Compound	Symmetry	Theory	Remark	Net magnetic moment [μB per atom]
CaThN2	No. 141	r²SCAN+rVV10	-	0.00
Li4TiS4	No. 215	HSEsol	-	0.00
RbYS2	No. 166	r²SCAN+rVV10	-	0.00
Na2LaSbO	P4/mmm	PBE	-	0.00
LiErTe2	No. 156	r²SCAN+rVV10	4f moments left out	0.00
Pd3Si	Pnma	PBE	-	0.00
NiCoO2	P4/mmm	r²SCAN+U+rVV10	-	0.00
CdMn2O3	No. 164	r²SCAN+U	-	0.00
Na3TaS4	I-43m	r²SCAN+rVV10	-	0.00
LaNi2Zn3	No. 191	PBE	-	0.00
CsCl2F	No. 123	r²SCAN+rVV10	-	0.00
CsPb2F6	No. 225	r2SCAN	-	0.00